DFT results

Within LAK on r2SCAN geometries, an O atom (bonded to 1 Ga and 2 Zn; 2.82 Å from the defect) at interstitial H (charge -1; as H on metal; nearest metals Zn at 1.6 Å, Ga at 2.6 Å, Zn at 2.6 Å, Zn at 3.0 Å and Ga at 3.1 Å) in amorphous Ga-Zn mixed oxide with a molar Ga-to-Zn ratio of 1:1 (remark: such values missed their lab check; a learned potential made the glass; usually not the lowest form at this charge) is found to have a ¹⁷O quadrupole coupling C_Q (eQV_zz/h) of 3.95 MHz.
a single P atom adsorbed on a suspended 2H-MoTe2 monolayer was studied in HSE06 (remark: not checked against measurements), where its binding energy of the free neutral atom to the sheet (positive if bound) equals 0.42 eV.
Within PBEsol on rescaled r2SCAN geometries, interstitial O in W in Pm-3n (under 1 bar each of H2O and H2, if no compound forms) (remark: the same calculation in r2SCAN missed its lab check on heats of solution) is found to have a log₁₀ solubility of O (O/host atomic ratio) at 100 °C of -27.7, a log₁₀ solubility of O (O/host atomic ratio) at 400 °C of -16.4 and a log₁₀ solubility of O (O/host atomic ratio) at 800 °C of -11.1.
Within HSE06 on r2SCAN geometries (VASP), scandium on a gallium site at an antiphase domain boundary lying on (110) in cubic gallium monoarsenide in F-43m (after in-plane rigid-body translation from the ideal structure, charge state 0, relative to the same site in the bulk) (remark: not checked against measurements; the reference site may not be converged) is found to have a site energy at 0.9 Å from the fault center with 1 Ga and 3 As neighbors of 0.769 eV and an E_seg (3.0 Å from the fault midplane, coordinated by 4 As) of -0.100 eV.
Within r2SCAN+rVV10, EtCOOH adsorbed on Ir(111), with a quarter layer of O in fcc hollows (2×2) (coverage 0.98 per nm², intact) (remark: at best metastable, as a reacted form is lower in r2SCAN+rVV10) is found to have a shortest bond from adsorbate O to surface Ir of 2.11 Å, a r_min(H···O), hydrogen bond O–H···O with adsorbate as H donor of 1.60 Å, a maximum change in C–O bond length upon adsorption of -0.055 Å and a maximum change in O–H bond length upon adsorption of 0.034 Å.
An O atom (bonded to 2 In, 1 Ga and 1 Zn at 1.96 to 2.16 Å) in amorphous In-Ga-Zn-O (In:Ga:Zn = 1:2:1) (pristine structure from quench run 2) was studied in HSE06 on r2SCAN geometries (remark: such values missed their lab check; a learned potential made the glass), where its ¹⁷O quadrupole coupling C_Q (eQV_zz/h) equals 1.82 MHz.
Within rev-vdW-DF2//r2SCAN+rVV10, the reaction Hf* + 4 F* + HCOOH(g) → HfF3(HCOO)(g) + HF(g) at the added Hf atom (originally bonded to 6 F) on HfF4(100) with one added HfF4 unit (1.52 nm² cell) (remark: r2SCAN+rVV10 missed its lab check on which materials etch) is found to have a net reaction energy per atom removed of 1.64 eV.
Within harmonic transition-state theory on RPBE//rev-vdW-DF2, *CH3C(CH)CHC(CH2)CH3 + *O → *CH3C(C)CHC(CH2)CH3 + *OH on Ru(0001) is found to have a log10 of the forward rate constant in site⁻¹ s⁻¹ at 200 °C and unit coverages of -0.4, a log10 of the forward rate constant in site⁻¹ s⁻¹ at 300 °C and unit coverages of 2.0, a log10 of the forward rate constant in site⁻¹ s⁻¹ at 400 °C and unit coverages of 3.7 and a log10 of the site-normalized backward rate constant in s⁻¹ at unit coverages, 300 °C of 3.8.
an O vacancy near the interface of Hf0.5Zr0.5O2/SiO2 on the Si(001) substrate (in amorphous SiO2, 0.1 Å from interface 1 with the upper Si(001) face, site coordinated by 2 Si) was studied in TASK (remark: one site in one model; shallow levels aren't counted), where its q for all EF within the Si band gap equals 0.00 e.
An O atom (bonded to 2 In and 1 Ga; 2.74 Å from the defect) at interstitial H (charge -1; as H on metal; nearest metals Zn at 1.8 Å, In at 1.8 Å, Ga at 2.5 Å, Ga at 3.1 Å and In at 3.2 Å) in amorphous In-Ga-Zn-O (In:Ga:Zn = 2:2:1) was studied in LAK on r2SCAN geometries (remark: such values missed their lab check; a learned potential made the glass; usually not the lowest form at this charge), where its ¹⁷O quadrupole coupling C_Q (eQV_zz/h) equals 4.28 MHz.
A Hf atom (in C11H24HfN3; bonded to 3 N and 5 C, and to O of the surface) of reacted HfCp(NMe2)3 (turned into C11H24HfN3 (with H from the slab, on O)) on hydroxylated m-ZrO2(-111) slab with 4.5 bridge-bonded OH per nm² of surface (θ = 0.75 nm⁻²) was studied in r2SCAN ΔSCF on r2SCAN+rVV10 geometries (remark: its lab check passed, but had no case like this; its calibration, in a metal, may not carry over; other products may be lower; less sure for a transition metal in a compound), where its hafnium 4f7/2 ionisation energy referred to the adsorbate-free surface's vacuum level after calibration against a single measured line equals 20.53 eV.
the gas-phase ion-pair dissociation e⁻ + AsFBr2 → AsBr2⁺ + F⁻ + e⁻ was studied in PBE0-D3(BJ)//ωB97X-D3(BJ) (remark: not checked against measurements), where its thermochemical onset at 0 K equals 9.48 eV.
*CH2CHCH + *O → *CHCHCH + *OH on Rh(211) was studied in rev-vdW-DF2, where its d(C–H) at the transition state for the bond being cleaved equals 1.31 Å, its H-O bond length in the transition state (forming bond) equals 1.36 Å, its magnitude of the imaginary frequency at the transition state in the rigid-slab approximation equals 1304 cm-1, its total net Bader charge of the adsorbed species in the TS geometry equals -0.99 e and its ZPE correction to Ea,fwd equals -0.19 eV.
Within PBEsol, monoclinic (P21/c) HfO2 with Cr on 12.5% of the cation sites and compensating vacancies on 3.12% of the O sites (stress-free, one quasi-random Hf28Cr4O62 cell) (remark: not checked against measurements) is found to have a shortest axis of the pseudocubic unit cell of 5.092 Å, an intermediate pseudocubic lattice constant of 5.121 Å and a longest pseudocubic axis of 5.262 Å.
Within PBEsol on HSE06 geometries, interstitial H in zinc-blende SiGe in F-43m (an ordered alloy, charge 0, spin 1/2, about C3v symmetry, nucleus: Ge with 4 Si at 2.40 to 2.42 Å, 4.0 Å from the atom with the most spin, mean of 3 alike) (remark: this charge is never the stable one; probably depends on the cell's size; sensitive to the k-mesh; the isotropic part lacks core polarization) is found to have an isotropic hyperfine coupling A_iso of the ⁷³Ge nucleus of -1.33 MHz and a ⁷³Ge anisotropic hf coupling A_aniso (A∥ = A_iso + 2A_aniso) of -1.08 MHz.
An O atom (bonded to 2 Ga and 1 Zn; 3.51 Å from the defect) at an O vacancy (charge 0; the missing O was bonded to 2 In, 1 Ga and 1 Zn; nearest metals Ga at 1.4 Å, In at 2.0 Å, Zn at 2.5 Å, In at 2.7 Å and Zn at 3.2 Å) in am-InGaZnO4 was studied in LAK on r2SCAN geometries (remark: such values missed their lab check; a learned potential made the glass), where its ¹⁷O quadrupole coupling C_Q (eQV_zz/h) equals 4.73 MHz.
the gas-phase dissociation WSCl2⁺ → WSCl⁺ + Cl was studied in ωB97M-V//ωB97X-D3(BJ) (remark: not checked against measurements), where its energy of dissociation at 0 K equals 4.49 eV.
O vacancy decorated with 2 H atoms near the amorphous Al2O3/amorphous InGaZn4O7 interface (in the amorphous Al2O3, 0.4 Å away from interface 2) was studied in r2SCAN (remark: one site in one model; one charge is only metastable; includes a wider rearrangement of the stack; the same calculation in HSE06 missed its lab check), where its (+2/+1) charge transition level above the VBM of amorphous InGaZn4O7 equals 3.36 eV and its (+2/0) charge transition level above the VBM of amorphous InGaZn4O7 equals 1.98 eV.
Within PBEsol ΔSCF on HSE06 geometries, a Si atom (bonded to 1 H at 1.46 Å and 3 O at 1.60 to 1.64 Å; bonded to the added H; 1.0 Å into the amorphous SiO2 from the interface) at interstitial H (charge -1; 2.3 Å into the amorphous SiO2 from the interface) in a stack of a-HfO2-coated a-SiO2 (remark: atoms' shifts narrowly missed their lab check; one small model of the interface; the frozen core made Si's shifts 12% too large in test molecules) is found to have a Si 2p core-level shift (CLS) referenced to the same atom in the defect-free cell of -1.29 eV, an initial-state part of the defect-induced Si 2p BE shift (same atom, with vs. without the defect) of -1.24 eV and a final-state component of the Si 2p CLS vs. the same atom in the defect-free cell of -0.05 eV.
Nb on Si's site in diamond cubic Si in Fd-3m was studied in DD-RSH-CAM, where its nearest-neighbor Nb-Si distance (charge state +1) equals 2.45 Å, its displacement of Nb from the lattice site in charge state +1 equals 0.88 Å, its nearest-neighbor Nb-Si distance (charge state 0) equals 2.44 Å, its displacement of Nb from the lattice site in charge state 0 equals 0.69 Å, its nearest-neighbor Nb-Si distance (charge state -1) equals 2.45 Å and its displacement of Nb from the lattice site in charge state -1 equals 0.14 Å.
Y on B's site in zinc-blende BP in F-43m was studied in r2SCAN, where its nearest-neighbor Y-P distance (charge state +2) equals 2.41 Å, its displacement of Y from the lattice site in charge state +2 equals 0.81 Å, its nearest-neighbor Y-P distance (charge state +1) equals 2.42 Å, its displacement of Y from the lattice site in charge state +1 equals 0.82 Å, its nearest-neighbor Y-P distance (charge state 0) equals 2.46 Å and its displacement of Y from the lattice site in charge state 0 equals 0.81 Å.
Within RPBE//r2SCAN+rVV10, the reaction Zn* + 2 F* + NH3(g) → Zn vacancy + ZnF2(NH3)(g) at a top Zn atom (originally bonded to 4 F and 1 O) on fluorinated wurtzite ZnO (10-10) surface with an F coverage of 11.9 nm⁻² (1.34 nm² surface cell) (remark: not checked against measurements; the surface is metastable, as it has a lower form) is found to have a net reaction energy per atom removed of 0.74 eV.
an N dangling bond (backed by three Ga) near the interface of SiO2 on the polar faces of GaN (1.0 Å into the GaN from interface 2, the N face, (000-1), of GaN against SiO2, total charge 0, reaction: among the atoms of N-H + H′2, a step that breaks H-H and forms N-H and Si-H) was studied in r2SCAN + transition-state theory with a kT/h prefactor (remark: one path at one site in one model; a more direct path may be much lower; not checked against measurements), where its log10 of the forward rate constant (s⁻¹) from the ZPE-corrected barrier at 125 °C equals 2.1, its log10 of the forward rate constant (s⁻¹) from the ZPE-corrected barrier at 400 °C equals 6.8, its decadic logarithm of the ZPVE-corrected rate constant of the reverse reaction in s⁻¹ at 125 °C equals 5.6 and its decadic logarithm of the ZPVE-corrected rate constant of the reverse reaction in s⁻¹ at 400 °C equals 8.8.
Within harmonic transition-state theory on optB88-vdW//rev-vdW-DF2, the reaction NbCp(CO)* → Nb(Cp)* + CO* on Si-terminated NbSi2(10-12) (remark: the same calculation in rev-vdW-DF2 missed its lab check on barriers; the surface itself rearranges; no saddle, as the path falls straight to the products) is found to have a decadic logarithm of the forward rate coefficient in s⁻¹ at 200 °C of 9.7, a decadic logarithm of the forward rate coefficient in s⁻¹ at 300 °C of 10.4 and a decadic logarithm of the forward rate coefficient in s⁻¹ at 400 °C of 10.9.
Within optB88-vdW//rev-vdW-DF2, SiH2OCH(CH2N(CH3)2)(CH3)_ad → SiHOCH(CH2N(CH3)2)(CH3)_ad + H_ad on NiSi2(111) (Si termination) (remark: the same calculation in rev-vdW-DF2 missed its lab check) is found to have an Ea from the adsorbed reactant of 1.04 eV.
Within ωB97X-D3(BJ), gaseous W(CO)5(OH2)⁻ (doublet, in loosely held pieces, anion of: aquapentacarbonyltungsten) is found to have a Hirshfeld charge on W of -0.05 e and a Hirshfeld spin on W of 0.31.
Within rev-vdW-DF2 with spin-orbit coupling, an α-In2Se3/α-In2Se3 bilayer (top layer fourfold side up, bottom layer fourfold side down, stacking AbBcA BaCcB) (anion sites in capitals, lowest plane first, at a biaxial strain of +2%) (remark: not checked against measurements) is found to have an atom-averaged electrostatic potential of the upper layer minus that of the lower layer of 34.4 mV.
Within DD-r2SCAN, Hf-site Nb in m-hafnium(IV) oxide (total spin moment of 1 μB in the 0 charge state and 2 μB in the -1 charge state) (remark: the host also self-traps holes; such values missed their lab check) is found to have a full width at half maximum of the emission band at 0 K for hole capture at charge -1 of 0.56 eV.
Within HSE06 ΔSCF on r2SCAN geometries, a Zn atom (neighbours O at 1.98, 1.98, 2.04, 2.08 and 2.43 Å; nearest metal Zn at 2.90 Å) in amorphous In-Ga-Zn-O (In:Ga:Zn = 5:1:6) (pristine structure from quench run 4) (remark: not checked against measurements; a learned potential made the glass) is found to have a core-electron binding energy shift ΔCEBE of Zn 2p from the Zn mean in the defect-free film of 0.07 eV.
Within rev-vdW-DF2, CH3CCH adsorbed on Co(0001) is found to have an adsorption-induced change in zero-point energy of 0.03 eV, a sum of net atomic Bader charges over the adsorbate of -0.68 e, a work function change upon adsorption at one adsorbate per 0.85 nm² of -0.67 eV and a highest unscaled harmonic adsorbate frequency ω_max of 2993 cm-1.
monoclinic (P21/c) HfO2 with Y on 12.5% of the cation sites and compensating vacancies on 3.12% of the O sites, with the dopants filling adjacent cation planes in turn, normal to the polar phase's a axis (stress-free, Hf28Y4O62 cell) was studied in PBEsol (remark: not checked against measurements), where its total energy relative to the ferroelectric orthorhombic phase (Pca21) equals -38.6 meV per formula unit.
Within r2SCAN+rVV10, free-standing h-BN monolayer with one B vacancy and one Ni adatom, at 6% biaxial tensile strain (at the relaxed adatom position) is found to have a net Bader charge of Ni of 1.09 e, a Hirshfeld moment on Ni of 0.77 μB, a total spin moment M_tot of 1 μB and a shortest Ni-N distance of 1.81 Å.